* antiparallel bilayer of H-WTe2 on ZrS2 in AbC CbC stacking, sites labeled bottom to top, uppercase for anions and lowercase for cations, strained to the same lattice parameter: optB86b-vdW (remark: not checked against measurements; rough, as the gap is nearly or fully closed; sensitive to the choice of valence shells) energy relative to AbC AcA stacking 90.18 meV per unit cell, vdW gap d_vdW (atomic plane to atomic plane) 3.716 Å